Simulation summary

| Compound | Symmetry | Case | Method | Result |
|---|---|---|---|---|
| ZnAlAsS | Pmn21 | - | r2SCAN+rVV10 | volume 21 Å³/atom |
| Li2CaGeO4 | I-42m | - | HSE06+D3 | formation energy -2.4 eV/atom |
| Ag2HgSiSe4 | I-42m | - | TASK | calculated excess of the least direct gap over the band gap in TASK 0.09 eV |
| FeSc17Ir6O36 | P1 | - | r2SCAN | bulk modulus 197 GPa |
| Ti6CN2 | P4_2/mnm | neutral vacancy on the N sublattice | r2SCAN | change of the net moment by a vacancy 0.00 μB |
| Sc2(CN2)3 | R-3c | - | r2SCAN | calculated least direct gap 3.73 eV |
| Y3U2O10 | C2/m | - | r2SCAN+rVV10 | density 8.02 g/cm³; energy above competing phases 2 meV/atom; cohesive energy 7.38 eV/atom |
| (0 2 1)-oriented LaRhIn2 surface | Cmcm | - | r2SCAN | work function 3.5 eV |
| Te2O3F2 | P-1 | - | HSE06+D3 | calculated band gap 4.8 eV |
| AgTe | Pnma | - | HSE06 | complexity factor of the holes in HSE06 1.8; hole mass in HSE06, in the lightest direction 0.47 mₑ; hole mass in HSE06, in the heaviest direction 2.94 mₑ; least vertical distance from the holes' band to the next, near its edge, in HSE06 0.13 eV; assured complexity factor of the holes in HSE06 1.8; assured density-of-states mass of the holes in HSE06 0.99 mₑ |
| Sr3Cu4Ag4 | Immm | - | r2SCAN | magnetic moment 0.0 μB/atom |
| Ti8CN7 | Fm-3m | - | PBEsol | density 5.47 g/cm³; energy above competing phases 1 meV/atom; states at Fermi level 0.38 per eV per atom |